When Ni2CeF8 [C2/m, #12] is calculated with DFT-HSE06, the maximum absolute local magnetic moment on Ni (atomic-sphere integration) is 1.78 Bohr magnetons.